{"compound": "fluorite-type NiSi₂", "method": "hybrid DFT (HSE06)", "density of states within about 0.4 eV of the Fermi level [states/eV per atom]": 0.236, "shear modulus (Hill average) [GPa]": 52.99, "Young's modulus (Hill average) [GPa]": 143.2, "elastic constant C11 [GPa]": 195.5, "elastic constant C12 [GPa]": 142.4, "elastic constant C44 [GPa]": 83.86}